Calculations on GaAl2P3 in C2221 with GGA-PBEsol yield an isotropic shear modulus μ (Hill approximation) of 47.99 GPa, a Young's modulus (Voigt–Reuss–Hill average) of 121.5 GPa, a Poisson's ratio (Voigt–Reuss–Hill average) of 0.266, an empirical-model Hv of 7.247 GPa and a vL (polycrystal) of 7.144 km s⁻¹.